| compound | space group | system | theory | result |
|---|---|---|---|---|
| CoGeNiSi | Pm, #6 | -1% (001) biaxial strain | DFT (LDA) | density of states N(E) averaged over approximately EF ± 0.4 eV 0.356 states/eV per atom; E_strain 2.380 meV per atom; mean in-plane stress (negative in compression) -3.232 GPa |
| cubic BaFeO3 | - | AFM, alternating (001) planes | DFT (PBE) | density of states N(E) averaged over approximately EF ± 0.4 eV 0.256 states/eV per atom; maximum atom-resolved spin moment 2.989 μ_B; energy relative to the ferromagnetically initialized state 44.46 meV per Fe atom |
| Ge4S5Te3 | Pm, #6 | constrained to the Hf4S5Te3 lattice | optB88-vdW | density of states N(E) averaged over approximately EF ± 0.4 eV 0.403 states/eV per atom |
| N3Nb2Zr | P2/m, #10 | - | LAK | density of states N(E) averaged over approximately EF ± 0.4 eV 0.414 states/eV per atom |